Relaxed structures from a DFT study of these cases:
- a Ge vacancy with added H near the interface of pseudomorphic Si0.5Ge0.5 on Si(001)
- a Ge vacancy near the interface of pseudomorphic Si0.5Ge0.5 on Si(001)

They can include metastable forms and reference structures, such as a clean host or a free molecule. Learned potentials proposed many of the starting structures, and made any amorphous part.

A periodic cell (Ge59HSi180, charge -1), relaxed in r2SCAN:
240
Lattice="12.174 0 0 0 12.174 0 0 0 33.1968" pbc="T T T"
Ge 7.91 0.602 0.706
Si 11.592 1.826 0.691
Si 3.048 3.03 0.747
Si 6.677 4.273 0.692
Ge 10.346 5.476 0.686
Ge 1.835 6.676 0.733
Si 5.467 7.97 0.704
Ge 9.12 9.166 0.717
Ge 0.626 10.319 0.714
Si 4.269 11.578 0.74
Ge 0.029 0.031 2.127
Si 3.659 1.216 2.128
Ge 7.256 2.46 2.127
Ge 11.001 3.635 2.119
Si 2.422 4.825 2.131
Ge 6.081 6.12 2.075
Ge 9.789 7.323 2.148
Si 1.229 8.507 2.136
Si 4.896 9.77 2.111
Si 8.487 10.969 2.138
Si 1.869 0.626 3.529
Si 5.451 1.798 3.537
Ge 9.131 3.051 3.54
Si 0.633 4.268 3.538
Ge 4.238 5.485 3.522
Si 11.64 7.889 3.534
Ge 3.056 9.161 3.519
Si 6.688 10.373 3.521
Ge 10.322 11.57 3.521
Ge 7.904 6.744 3.551
Si 6.093 0.004 4.918
Si 0.033 6.076 4.907
Si 3.647 7.321 4.913
Si 7.294 8.586 4.918
Ge 11 9.716 4.916
Si 2.476 11.018 4.917
Ge 9.732 1.223 5.01
Ge 1.232 2.438 4.96
Ge 4.874 3.626 4.963
Ge 8.504 4.884 4.982
Ge 1.855 6.666 6.335
Ge 5.47 7.931 6.296
Ge 9.131 9.133 6.342
Ge 0.653 10.435 6.338
Si 4.279 11.605 6.293
Si 7.858 0.63 6.351
Si 11.584 1.829 6.391
Si 3.049 3.062 6.383
Si 6.698 4.229 6.377
Ge 10.401 5.49 6.362
Si 7.284 2.427 7.748
Si 11 3.641 7.743
Ge 6.066 6.075 7.744
Ge 1.217 8.545 7.74
Ge 4.863 9.796 7.731
Si 0.024 0.048 7.795
Ge 3.677 1.22 7.758
Si 2.47 4.849 7.773
Si 9.722 7.308 7.75
Ge 8.582 11.031 7.771
Ge 9.155 3.019 9.117
Si 7.899 6.743 9.089
Si 1.839 0.622 9.162
Si 5.498 1.879 9.169
Ge 0.643 4.216 9.182
Si 4.259 5.442 9.175
Ge 11.529 7.936 9.166
Ge 3.042 9.151 9.204
Ge 6.717 10.406 9.178
Si 10.414 11.624 9.2
Ge 8.475 4.923 10.455
Si 0.029 6.097 10.524
Si 2.424 11.009 10.55
Ge 6.163 0.107 10.616
Si 1.253 2.369 10.598
Si 4.856 3.646 10.576
Ge 3.64 7.245 10.608
Ge 7.307 8.516 10.574
Si 10.928 9.78 10.559
Ge 9.889 1.286 10.673
Ge 10.313 5.581 11.847
Ge 0.599 10.379 11.947
Si 8.024 0.684 12.034
Si 3.041 3.046 11.957
Ge 6.714 4.225 11.974
Si 1.78 6.594 11.983
Si 5.48 7.878 11.974
Si 9.126 9.205 11.961
Ge 4.249 11.623 11.961
Ge 11.688 2.095 12.226
H 10.616 4.309 12.643
Si 0.03 0.038 13.349
Ge 1.188 8.465 13.331
Ge 4.889 9.728 13.341
Si 3.728 1.292 13.363
Si 7.614 2.531 13.421
Si 2.157 4.726 13.377
Ge 5.971 6.045 13.414
Ge 9.644 7.344 13.36
Si 8.594 11.011 13.361
Si 0.089 3.957 14.581
Ge 1.883 0.598 14.741
Ge 5.631 1.887 14.747
Si 10.415 11.574 14.747
Si 9.527 3.221 14.813
Si 4.053 5.386 14.753
Si 7.854 6.633 14.789
Ge 11.517 7.895 14.804
Ge 3.048 9.054 14.774
Ge 6.752 10.384 14.756
Ge 9.763 1.24 16.149
Ge 1.138 2.444 16.133
Si 4.842 3.665 16.145
Ge 12.11 5.911 16.085
Si 6.107 0.019 16.172
Si 8.521 4.852 16.175
Si 3.612 7.209 16.166
Ge 7.3 8.485 16.177
Si 10.943 9.769 16.166
Ge 2.453 10.926 16.191
Si 7.907 0.612 17.541
Si 3.025 3.047 17.506
Si 6.668 4.266 17.513
Si 1.777 6.629 17.505
Si 5.426 7.872 17.535
Si 4.298 11.566 17.549
Si 11.564 1.779 17.608
Si 10.297 5.477 17.579
Si 9.147 9.136 17.554
Si 0.579 10.331 17.555
Si 3.631 1.216 18.883
Si 7.282 2.44 18.888
Si 10.931 3.637 18.917
Si 2.424 4.85 18.899
Si 6.077 6.075 18.905
Si 9.736 7.312 18.927
Si 1.189 8.477 18.876
Si 4.861 9.717 18.896
Si 8.514 10.956 18.906
Si 12.169 12.138 18.948
Si 3.019 9.111 20.242
Si 1.828 0.593 20.276
Si 5.457 1.826 20.252
Si 9.105 3.034 20.271
Si 0.595 4.245 20.265
Si 4.249 5.466 20.265
Si 7.9 6.696 20.27
Si 11.562 7.901 20.282
Si 6.688 10.329 20.262
Si 10.33 11.549 20.288
Si 9.719 1.21 21.635
Si 1.208 2.423 21.629
Si 4.858 3.644 21.63
Si 8.509 4.866 21.63
Si 12.17 6.071 21.635
Si 3.64 7.298 21.62
Si 7.295 8.514 21.638
Si 10.947 9.725 21.643
Si 2.429 10.935 21.625
Si 6.07 12.165 21.612
Si 7.893 0.597 22.989
Si 11.553 1.819 22.991
Si 3.032 3.036 22.991
Si 6.685 4.255 22.992
Si 10.339 5.469 22.993
Si 1.821 6.689 22.993
Si 5.465 7.907 22.99
Si 9.121 9.117 23.001
Si 0.601 10.343 22.995
Si 4.253 11.551 22.985
Si 3.644 1.208 24.347
Si 7.295 2.427 24.352
Si 10.949 3.646 24.356
Si 2.43 4.864 24.355
Si 6.077 6.081 24.354
Si 9.733 7.293 24.361
Si 1.21 8.516 24.355
Si 4.863 9.732 24.354
Si 8.511 10.949 24.355
Si 12.165 12.17 24.356
Si 1.819 0.609 25.714
Si 5.469 1.819 25.712
Si 9.123 3.035 25.716
Si 0.602 4.261 25.717
Si 4.254 5.472 25.718
Si 7.905 6.686 25.719
Si 11.559 7.91 25.72
Si 3.037 9.127 25.715
Si 6.688 10.339 25.718
Si 10.338 11.561 25.717
Si 9.735 1.213 27.083
Si 1.215 2.437 27.078
Si 4.867 3.645 27.078
Si 8.516 4.86 27.081
Si 12.17 6.086 27.084
Si 3.646 7.301 27.076
Si 7.3 8.514 27.08
Si 10.95 9.738 27.082
Si 2.43 10.957 27.074
Si 6.081 12.169 27.076
Si 7.904 0.606 28.441
Si 11.566 1.826 28.441
Si 3.042 3.045 28.442
Si 6.692 4.252 28.445
Si 10.343 5.474 28.443
Si 1.824 6.699 28.444
Si 5.471 7.905 28.437
Si 9.123 9.129 28.445
Si 0.607 10.352 28.437
Si 4.255 11.565 28.438
Si 0.01 0.004 29.804
Si 3.65 1.219 29.803
Si 7.298 2.427 29.811
Si 10.959 3.651 29.807
Si 2.44 4.874 29.805
Si 6.079 6.08 29.802
Si 9.73 7.301 29.805
Si 1.217 8.532 29.802
Si 4.867 9.734 29.792
Si 8.517 10.96 29.806
Si 1.836 0.609 31.178
Si 5.465 1.83 31.175
Si 9.131 3.038 31.165
Si 0.62 4.257 31.165
Si 4.26 5.481 31.179
Si 7.899 6.696 31.167
Si 11.561 7.919 31.154
Si 3.049 9.136 31.165
Si 6.684 10.35 31.16
Si 10.354 11.575 31.156
Si 9.769 1.224 32.529
Si 1.24 2.439 32.543
Si 8.489 4.857 32.517
Si 0.009 6.094 32.499
Si 3.671 7.322 32.533
Si 7.281 8.525 32.523
Si 10.957 9.749 32.506
Si 2.474 10.962 32.538
Si 6.058 12.167 32.525
Si 4.851 3.652 32.55

A periodic cell (Ge59HSi180, net moment 1 μB), relaxed in r2SCAN:
240
Lattice="12.174 0 0 0 12.174 0 0 0 33.1968" pbc="T T T"
Ge 7.91 0.591 0.704
Si 11.591 1.814 0.69
Si 3.045 3.019 0.745
Si 6.674 4.26 0.683
Ge 10.345 5.465 0.68
Ge 1.835 6.667 0.727
Si 5.467 7.96 0.698
Ge 9.12 9.156 0.712
Ge 0.629 10.307 0.714
Si 4.269 11.568 0.737
Ge 0.027 0.017 2.125
Si 3.655 1.203 2.124
Ge 7.251 2.447 2.12
Ge 10.997 3.623 2.114
Si 2.416 4.815 2.124
Ge 6.075 6.103 2.062
Ge 9.786 7.31 2.14
Si 1.231 8.492 2.134
Si 4.896 9.758 2.104
Si 8.485 10.954 2.134
Si 1.867 0.606 3.526
Si 5.447 1.785 3.529
Ge 9.127 3.035 3.532
Si 0.629 4.252 3.531
Ge 4.233 5.473 3.511
Ge 7.898 6.718 3.533
Si 11.638 7.87 3.525
Ge 3.063 9.14 3.516
Si 6.688 10.354 3.516
Ge 10.319 11.55 3.517
Ge 4.865 3.615 4.95
Si 0.03 6.059 4.9
Si 3.655 7.302 4.915
Si 7.283 8.55 4.9
Ge 10.995 9.69 4.908
Si 2.474 10.991 4.912
Si 6.088 12.161 4.904
Ge 9.723 1.204 5
Ge 1.229 2.421 4.951
Ge 8.498 4.866 4.974
Si 7.849 0.611 6.339
Ge 1.853 6.653 6.322
Ge 5.48 7.9 6.31
Ge 9.12 9.076 6.315
Ge 0.651 10.395 6.331
Si 4.281 11.577 6.28
Si 11.579 1.805 6.375
Si 3.043 3.048 6.372
Si 6.685 4.216 6.362
Ge 10.398 5.469 6.353
Ge 3.684 1.2 7.732
Si 7.26 2.414 7.729
Si 10.997 3.616 7.726
Ge 4.857 9.77 7.727
Ge 8.544 10.966 7.714
Si 0.017 0.016 7.768
Si 2.475 4.844 7.757
Ge 6.089 6.043 7.771
Si 9.722 7.274 7.758
Ge 1.206 8.508 7.752
Si 1.85 0.583 9.12
Ge 9.132 3.018 9.079
Si 7.935 6.691 9.133
Si 10.386 11.511 9.107
Si 5.484 1.866 9.166
Ge 0.635 4.231 9.155
Si 4.254 5.433 9.173
Ge 11.52 7.882 9.19
Ge 3.034 9.132 9.2
Ge 6.709 10.373 9.173
Ge 9.749 1.144 10.494
Si 1.315 2.378 10.505
Ge 8.549 4.871 10.54
Si 2.417 10.994 10.542
Ge 6.137 0.082 10.604
Si 4.838 3.639 10.574
Si 0.001 6.042 10.581
Ge 3.642 7.238 10.608
Ge 7.309 8.486 10.578
Si 10.921 9.741 10.555
Ge 11.643 1.769 11.849
Ge 0.585 10.386 11.938
Si 7.993 0.65 12.021
Si 3.02 3.054 11.973
Ge 6.701 4.216 11.97
Ge 10.395 5.394 12.038
Si 1.774 6.615 11.981
Si 5.477 7.872 11.98
Si 9.129 9.171 11.959
Ge 4.231 11.616 11.958
H 11.209 3.091 12.513
Ge 1.182 8.485 13.338
Ge 4.885 9.73 13.341
Si 0.015 0.028 13.383
Si 3.729 1.297 13.356
Si 7.611 2.524 13.399
Si 2.159 4.765 13.387
Ge 5.976 6.043 13.419
Ge 9.661 7.302 13.367
Si 8.588 10.987 13.355
Ge 1.874 0.664 14.743
Ge 5.633 1.897 14.747
Si 0.157 4.163 14.743
Si 9.537 3.255 14.769
Si 4.059 5.405 14.769
Si 7.854 6.657 14.796
Ge 11.501 7.953 14.81
Ge 3.041 9.085 14.78
Ge 6.744 10.395 14.759
Si 10.38 11.599 14.757
Ge 9.77 1.284 16.14
Si 4.857 3.681 16.149
Si 6.109 0.035 16.173
Ge 1.153 2.498 16.169
Si 8.554 4.881 16.162
Ge 12.119 6.053 16.187
Si 3.619 7.241 16.172
Ge 7.301 8.506 16.184
Si 10.938 9.811 16.183
Ge 2.441 10.969 16.187
Si 7.91 0.643 17.538
Si 3.053 3.07 17.534
Si 6.695 4.279 17.506
Si 5.434 7.895 17.543
Si 4.296 11.591 17.549
Si 11.566 1.813 17.616
Si 10.292 5.511 17.611
Si 1.816 6.684 17.558
Si 9.144 9.163 17.563
Si 0.581 10.365 17.565
Si 3.643 1.233 18.899
Si 7.289 2.461 18.895
Si 10.936 3.663 18.932
Si 2.438 4.872 18.92
Si 6.091 6.092 18.902
Si 9.73 7.346 18.947
Si 1.198 8.524 18.905
Si 4.861 9.742 18.899
Si 8.518 10.987 18.907
Si 12.171 12.169 18.956
Si 1.832 0.616 20.285
Si 5.468 1.845 20.265
Si 9.109 3.055 20.282
Si 0.603 4.267 20.278
Si 4.268 5.485 20.274
Si 7.898 6.719 20.283
Si 11.566 7.926 20.294
Si 3.031 9.142 20.262
Si 6.69 10.356 20.262
Si 10.333 11.573 20.294
Si 6.077 0.01 21.623
Si 9.723 1.229 21.644
Si 1.213 2.443 21.64
Si 4.866 3.662 21.64
Si 8.512 4.886 21.639
Si 0.001 6.093 21.643
Si 3.65 7.317 21.627
Si 7.293 8.54 21.642
Si 2.433 10.961 21.64
Si 10.949 9.749 21.651
Si 7.899 0.612 22.998
Si 11.557 1.835 22.998
Si 3.039 3.053 22.999
Si 6.691 4.27 23.002
Si 10.343 5.485 22.999
Si 1.829 6.705 22.997
Si 5.469 7.926 22.999
Si 9.123 9.135 23.006
Si 0.604 10.36 23.003
Si 4.259 11.572 22.996
Si 12.168 0.01 24.363
Si 3.648 1.224 24.356
Si 7.299 2.44 24.36
Si 10.952 3.66 24.361
Si 2.433 4.879 24.36
Si 6.081 6.097 24.36
Si 9.735 7.308 24.364
Si 1.214 8.53 24.359
Si 4.865 9.748 24.361
Si 8.514 10.962 24.362
Si 1.823 0.619 25.719
Si 5.474 1.83 25.719
Si 9.128 3.044 25.721
Si 0.606 4.271 25.72
Si 4.258 5.482 25.722
Si 7.91 6.697 25.723
Si 11.562 7.919 25.722
Si 3.039 9.138 25.72
Si 6.691 10.349 25.724
Si 10.341 11.571 25.723
Si 6.082 0.003 27.08
Si 9.737 1.221 27.087
Si 1.217 2.445 27.081
Si 4.869 3.654 27.082
Si 8.518 4.868 27.084
Si 12.171 6.094 27.086
Si 3.647 7.309 27.079
Si 7.301 8.522 27.084
Si 10.952 9.745 27.085
Si 2.431 10.965 27.077
Si 7.907 0.609 28.443
Si 11.568 1.829 28.443
Si 3.044 3.049 28.443
Si 6.695 4.255 28.447
Si 10.345 5.478 28.445
Si 1.825 6.702 28.445
Si 5.473 7.908 28.439
Si 9.125 9.132 28.446
Si 0.609 10.355 28.439
Si 4.257 11.567 28.44
Si 0.011 0.006 29.805
Si 3.649 1.219 29.803
Si 7.298 2.428 29.812
Si 10.96 3.651 29.808
Si 2.439 4.875 29.805
Si 6.079 6.081 29.803
Si 9.73 7.302 29.805
Si 1.218 8.533 29.802
Si 4.867 9.735 29.793
Si 8.518 10.961 29.808
Si 1.837 0.605 31.178
Si 5.466 1.825 31.173
Si 9.132 3.034 31.164
Si 0.62 4.253 31.164
Si 4.261 5.477 31.177
Si 7.9 6.692 31.165
Si 11.562 7.916 31.153
Si 3.049 9.132 31.164
Si 6.685 10.346 31.159
Si 10.356 11.571 31.157
Si 9.768 1.218 32.528
Si 1.237 2.433 32.542
Si 4.847 3.644 32.546
Si 8.487 4.851 32.513
Si 0.007 6.088 32.496
Si 3.669 7.316 32.529
Si 7.281 8.52 32.519
Si 10.958 9.743 32.506
Si 2.473 10.956 32.537
Si 6.058 12.161 32.523

A periodic cell (Ge59HSi180, net moment 1 μB), relaxed in r2SCAN:
240
Lattice="12.174 0 0 0 12.174 0 0 0 33.1968" pbc="T T T"
Ge 7.907 0.602 0.702
Si 11.588 1.826 0.688
Si 3.043 3.031 0.742
Si 6.672 4.271 0.686
Ge 10.342 5.477 0.682
Ge 1.831 6.678 0.728
Si 5.463 7.97 0.699
Ge 9.115 9.167 0.714
Ge 0.623 10.319 0.71
Si 4.264 11.579 0.735
Ge 0.023 0.03 2.122
Si 3.652 1.216 2.12
Ge 7.249 2.458 2.12
Ge 10.994 3.636 2.114
Si 2.413 4.826 2.124
Ge 6.073 6.117 2.065
Ge 9.782 7.323 2.142
Si 1.223 8.507 2.132
Si 4.889 9.77 2.104
Si 8.478 10.969 2.134
Si 1.863 0.626 3.521
Si 5.443 1.798 3.527
Ge 9.123 3.051 3.532
Si 0.625 4.268 3.531
Ge 4.229 5.486 3.511
Ge 7.895 6.74 3.539
Si 11.633 7.889 3.527
Ge 3.051 9.16 3.513
Si 6.678 10.372 3.515
Ge 10.314 11.569 3.514
Si 6.077 0.003 4.91
Ge 4.862 3.627 4.949
Si 0.025 6.076 4.899
Si 3.641 7.321 4.905
Si 7.279 8.578 4.904
Ge 10.99 9.715 4.907
Si 2.47 11.018 4.908
Ge 9.719 1.221 5
Ge 1.224 2.438 4.951
Ge 8.492 4.883 4.973
Si 7.842 0.627 6.337
Ge 1.848 6.669 6.323
Ge 5.461 7.927 6.293
Ge 9.117 9.115 6.32
Ge 0.647 10.434 6.326
Si 4.266 11.602 6.291
Si 11.573 1.827 6.377
Si 3.04 3.062 6.371
Si 6.681 4.231 6.362
Ge 10.39 5.492 6.351
Si 7.254 2.424 7.728
Si 10.988 3.638 7.726
Ge 6.06 6.071 7.742
Si 9.712 7.305 7.744
Ge 1.211 8.548 7.729
Ge 4.851 9.79 7.727
Ge 8.549 11.007 7.737
Si 0.009 0.047 7.781
Ge 3.66 1.224 7.753
Si 2.47 4.854 7.756
Ge 9.126 3.026 9.079
Si 7.896 6.733 9.088
Ge 11.524 7.944 9.15
Si 10.389 11.573 9.146
Si 1.818 0.623 9.157
Si 5.479 1.877 9.167
Ge 0.631 4.242 9.154
Si 4.25 5.445 9.171
Ge 3.028 9.152 9.201
Ge 6.703 10.393 9.173
Ge 8.472 4.91 10.456
Si 0.027 6.114 10.507
Si 2.41 11.015 10.547
Ge 6.132 0.093 10.604
Ge 9.778 1.22 10.57
Si 1.26 2.415 10.573
Si 4.838 3.647 10.574
Ge 3.635 7.248 10.607
Ge 7.301 8.505 10.571
Si 10.912 9.773 10.556
Ge 10.338 5.533 11.833
Ge 0.583 10.39 11.937
Si 7.987 0.649 12.026
Ge 11.618 1.884 12.024
Si 3.027 3.057 11.975
Ge 6.706 4.217 11.971
Si 1.769 6.613 11.978
Si 5.476 7.875 11.976
Si 9.126 9.171 11.959
Ge 4.231 11.619 11.962
H 10.714 4.241 12.573
Ge 1.186 8.483 13.337
Ge 4.886 9.727 13.341
Si 0.018 0.025 13.399
Si 3.728 1.294 13.362
Si 7.612 2.514 13.403
Si 2.16 4.755 13.388
Ge 5.973 6.041 13.414
Ge 9.66 7.302 13.358
Si 8.59 10.984 13.356
Si 0.179 4.073 14.739
Ge 1.886 0.631 14.755
Ge 5.636 1.885 14.75
Si 9.549 3.181 14.787
Si 4.062 5.393 14.768
Si 7.862 6.625 14.787
Ge 11.515 7.91 14.803
Ge 3.048 9.065 14.781
Ge 6.75 10.377 14.759
Si 10.39 11.561 14.765
Si 6.114 0.018 16.173
Ge 9.777 1.236 16.163
Ge 1.172 2.457 16.189
Si 4.86 3.667 16.151
Si 8.565 4.846 16.154
Ge 12.128 5.998 16.167
Si 3.624 7.223 16.174
Ge 7.311 8.48 16.178
Si 10.944 9.768 16.182
Ge 2.453 10.941 16.195
Si 7.911 0.616 17.548
Si 3.064 3.05 17.542
Si 6.702 4.26 17.504
Si 1.816 6.655 17.549
Si 5.442 7.875 17.541
Si 11.574 1.782 17.628
Si 10.301 5.482 17.603
Si 9.149 9.136 17.564
Si 0.586 10.337 17.564
Si 4.305 11.57 17.554
Si 3.652 1.213 18.905
Si 7.294 2.443 18.897
Si 10.941 3.64 18.933
Si 2.443 4.854 18.922
Si 6.099 6.073 18.901
Si 9.738 7.319 18.943
Si 1.202 8.497 18.901
Si 4.871 9.721 18.9
Si 8.522 10.96 18.912
Si 0.003 12.139 18.962
Si 1.838 0.595 20.287
Si 5.474 1.828 20.269
Si 9.114 3.037 20.283
Si 0.607 4.249 20.279
Si 4.274 5.468 20.274
Si 7.905 6.699 20.282
Si 11.57 7.905 20.293
Si 3.036 9.121 20.258
Si 6.695 10.335 20.268
Si 10.336 11.551 20.298
Si 9.727 1.212 21.645
Si 1.217 2.425 21.64
Si 4.87 3.647 21.641
Si 8.516 4.869 21.64
Si 0.005 6.075 21.645
Si 3.655 7.301 21.627
Si 7.3 8.52 21.645
Si 2.439 10.941 21.639
Si 6.083 12.167 21.625
Si 10.953 9.728 21.653
Si 7.903 0.599 23
Si 11.56 1.822 22.999
Si 3.041 3.04 22.999
Si 6.694 4.258 23.004
Si 10.346 5.472 23
Si 1.832 6.692 22.997
Si 5.473 7.912 23
Si 9.127 9.12 23.009
Si 0.608 10.345 23.002
Si 4.263 11.557 22.996
Si 3.651 1.213 24.356
Si 7.301 2.429 24.361
Si 10.955 3.648 24.362
Si 2.436 4.867 24.361
Si 6.083 6.085 24.362
Si 9.738 7.295 24.366
Si 1.217 8.518 24.36
Si 4.869 9.736 24.362
Si 8.517 10.95 24.364
Si 12.171 12.172 24.362
Si 1.824 0.611 25.719
Si 5.475 1.822 25.719
Si 9.129 3.037 25.722
Si 0.607 4.264 25.721
Si 4.259 5.475 25.723
Si 7.911 6.689 25.725
Si 11.565 7.912 25.723
Si 3.041 9.131 25.72
Si 6.693 10.342 25.724
Si 10.344 11.563 25.723
Si 9.738 1.215 27.087
Si 1.218 2.439 27.081
Si 4.87 3.648 27.083
Si 8.519 4.862 27.085
Si 12.172 6.088 27.086
Si 3.648 7.303 27.08
Si 7.303 8.517 27.084
Si 10.953 9.739 27.085
Si 2.433 10.959 27.078
Si 6.084 12.171 27.081
Si 7.907 0.608 28.443
Si 11.568 1.829 28.443
Si 3.043 3.048 28.443
Si 6.694 4.254 28.448
Si 10.345 5.477 28.445
Si 1.825 6.701 28.446
Si 5.473 7.907 28.439
Si 9.125 9.131 28.447
Si 0.609 10.354 28.439
Si 4.257 11.567 28.44
Si 0.01 0.006 29.805
Si 3.649 1.22 29.803
Si 7.298 2.428 29.812
Si 10.959 3.652 29.808
Si 2.439 4.876 29.805
Si 6.079 6.082 29.803
Si 9.73 7.303 29.805
Si 1.217 8.533 29.803
Si 4.866 9.736 29.793
Si 8.517 10.962 29.807
Si 1.835 0.61 31.177
Si 5.464 1.831 31.174
Si 9.13 3.04 31.165
Si 0.618 4.258 31.164
Si 4.259 5.483 31.177
Si 7.898 6.697 31.166
Si 11.56 7.921 31.154
Si 3.047 9.137 31.164
Si 6.683 10.351 31.159
Si 10.353 11.576 31.156
Si 9.766 1.225 32.527
Si 1.236 2.44 32.541
Si 4.846 3.652 32.546
Si 8.486 4.857 32.514
Si 0.005 6.095 32.497
Si 3.667 7.322 32.53
Si 7.278 8.526 32.52
Si 10.953 9.75 32.505
Si 2.47 10.962 32.536
Si 6.055 12.168 32.522
